Calculated properties

- HfZr₂TiO₈ (hafnium zirconium titanium oxide) in No. 82: DFT-PBEsol formation energy -3.4 eV/atom
- CoRu3 in Pm-3m: AM05 (remark: doubtful: it includes the strain energy of another functional's geometry) formation energy 0.2 eV/atom
- Mn₂FeSn intermetallic in No. 40: RPBE (remark: doubtful: it includes the strain energy of another functional's geometry) formation energy 0.2 eV/atom
- Y₄O₄Br₃Cl in No. 107: SevenNet-0 (machine-learned potential) formation energy -3.0 eV/atom